DFT results

Formula & Space group & Functional & Average plasma frequency [eV] \\
\hline
Ti$_{2}$CSb$_{2}$ & R-3m, No. 166 & r2SCAN+rVV10, from the Fermi surface & 4.80 \\